1. a-In–Ga–Zn–O with cation ratio In:Ga:Zn = 2:3:1, Ga atom (bonded to 4 O at 1.84 to 1.90 Å) (the lower in coupling of 2 such), sample 6, generated by quenching, no defect introduced: HSE06 on r²SCAN geometries (remark: such values missed their lab check; a learned potential made the glass) C_Q(⁷¹Ga) 9.0 MHz
2. amorphous In-Ga oxide (In:Ga = 3:1), Ga atom (bonded to 5 O; to 6 O without the defect; 2.23 Å from the defect) at an O vacancy (charge +2; the missing O was bonded to 2 In and 2 Ga; nearest metals Ga at 2.2 Å, Ga at 2.3 Å, In at 2.3 Å, In at 2.4 Å and Ga at 3.6 Å): LAK on r²SCAN geometries (remark: such values missed their lab check; a learned potential made the glass) C_Q(⁷¹Ga) 18.9 MHz